Calculated properties

compound & functional & remark & result \\
\hline
the reaction SiHN(CH3)2* → SiN(CH3)2* + H* on Mo(110) & rev-vdW-DF2 & - & Si-H distance in the transition state (breaking bond) 1.83 Å; magnitude of the transition state's imaginary frequency (rigid slab) 191 cm-1; net Bader charge on the adsorbate in the transition state -0.35 e; zero-point correction to the forward barrier -0.05 eV \\
SiI surface species on C54-TiSi$_{2}$(131) with Si and Ti in the outermost layer (axis lengths a < b < c) & rev-vdW-DF2 & this method missed its lab check; the surface itself rearranges; some starts fell apart, so it may be short-lived & formation energy (against SiH4(g), HI(g) and H2(g)) -1.72 eV \\